Calculated properties

- titanium solute at the Σ7 CSL symmetric tilt boundary (321)[-111] in fcc copper, one solute per 0.96 nm² of GB, occupying the most loosely packed Cu site: DFT-r2SCAN (remark: this method missed its lab check) E<sub>seg</sub> vs. substitutional solute in bulk Cu (E<sub>seg</sub> < 0: segregation favored) -0.58 eV